Simulation summary

We ran GGA-PBEsol on ordered Ta1.5Nb1.5Sn in Pmm2 (ε_[100] = +2%, uniaxial) and found that its longest distance from Nb to its first shell of neighbours is 3.258 Å and its mean transverse strain is -0.619 %.